DFT results

r2SCAN+rVV10 gives the reaction MoCp2H2 → MoH(C5H5)2* + H* (MoCp2H2 = bis(cyclopentadienyl)dihydridomolybdenum) at a full inhibitor layer of acetic acid (bound by AcOH → C2H3O* + O* + ½ H2; 3.9 per nm²) on clean Mo(110) surface (simulation cell cross-section 1.54 nm²) (remark: a spectator ligand has slipped on or left its metal) a reacting Mo-H distance at the transition state (shorter of two) of 1.92 Å and a reacting Mo-H distance at the transition state (longer of two) of 2.17 Å.